First-principles data

the reaction Si2Cl6* → 2 SiCl3* on Si-terminated C54-TiSi2(111) precovered with 5.1 I per nm², 1.36 nm² cell
functional: RPBE//rev-vdW-DF2
remark: the surface itself rearranges; the barrier may be too low, as DFT didn't follow the whole path; the reactant is unbound in this method, so this means little
activation barrier relative to the adsorbed reactant: 3.44 eV

N on Ge's site with added H near the interface of GeO2 on Ge(001), 4.0 Å into the Ge from interface 1
functional: TASK
remark: one site in one model; shallow levels aren't counted
equilibrium trap charge state with E<sub>F</sub> at E<sub>v</sub> of Ge: 0.00 e
stable charge state at the Ge CBM: -2 e

reaction Rh(acac)3* → Rh(acac)2* + acac* on Rh(111) precovered with 0.6 acac per nm², 1.57 nm² cell, acac: acetylacetonate
functional: harmonic transition-state theory on RPBE//rev-vdW-DF2
remark: an earlier saddle may be higher; may be too fast, as any rise to the separated fragments isn't counted; the reactant is unbound in this method, so this means little
log10 k<sub>fwd</sub> (s⁻¹) at 200 °C: -2.4
log10 k<sub>fwd</sub> (s⁻¹) at 300 °C: 0.4
log10 k<sub>fwd</sub> (s⁻¹) at 400 °C: 2.4

Ge(100)-(2×1), with one H on each dimer atom, band of the antisymmetric Hf-N stretch of N bonded to two C and Hf (mixed with the rock of CH3 bonded to N; symmetric N-C stretch of CH3 bonded to N; 2 modes per cell) at the reacting site after the step Ge-H* + Hf(NMe2)4 → Ge-Hf(NMe2)3* + HNMe2, 1.3 nm² cell
functional: rev-vdW-DF2
remark: not checked against measurements; the product may have lower forms
out-of-plane IR intensity per cell: 1.0 km/mol